a-B0.6Y0.4O1.5–4H-SiC interface / r2SCAN with hybrid band edges (remark: a learned potential made the glass; this method failed a lab check: barrier for electrons) / electron barrier 1.808 eV
a-Zr0.7La0.3O1.85–gallium nitride interface / r2SCAN with hybrid band edges (remark: a learned potential made the glass; this method failed a lab check: barrier for electrons) / electron barrier 1.394 eV
a-Hf0.7Nb0.3O1.56N0.39–SiGe3 interface / r2SCAN with hybrid band edges (remark: a learned potential made the glass; this method failed its lab check) / electron barrier 0.993 eV / hole barrier 2.296 eV
Pm-3m HfIr3(100) on Pnnm In4Se3(100) / r2SCAN+rVV10 with HSE06 band edges (remark: this method failed a lab check: a barrier's change between two metals on one substrate) / electron barrier 0.08 eV / hole barrier 0.54 eV